Simulation summary

compound	method	remark	E_m of the Bi–vacancy complex on Cu sites, ∥ [11̄0] [eV]	E_m of the Bi–vacancy complex on Cu sites, ∥ [332̄] [eV]
Bi transport along the Σ11 (113)/[11̄0] symmetric tilt grain boundary in face-centred cubic Cu	RPBE	the same calculation in r2SCAN missed its lab check	1.09	1.25